At the r2SCAN level, RuCuPt3Al2 [I4mm, #107] shows a density of states within about 0.4 eV of the Fermi level of 0.665 states/eV per atom and an energy of mixing from RuCu4Al2 and RuPt4Al2 in the I4mm structure of -122.5 meV/atom.